DFT results

| formula | theory | remark | adatom–surface-atom exchange energy [eV] |
|---|---|---|---|
| isolated W adatom on a pseudomorphic Cu monolayer on Rh(111) | PBEsol | the adatom is metastable, as it's lower once it enters or rearranges the surface; it's partly embedded in the top layer; the added element's arrangement is assumed | -1.777 |